Computed values

[optB88-vdW//rev-vdW-DF2] MoO2(acac)2 adsorbed on Mo(110) precovered with 9.1 CO per nm², 1.75 nm² cell, acac: acetylacetonate (remark: the same calculation in rev-vdW-DF2 missed its lab check on clean surfaces; an adsorbed state may be short-lived): change in adsorption energy relative to the clean surface (positive = weaker binding) = 2.01 eV